Calculated properties

According to rev-vdW-DF2, Ta(CH3)2Cl adsorbed on N-terminated ε-TaN(10-11) has a Ta-Cl bond length within the adsorbate of 2.36 Å.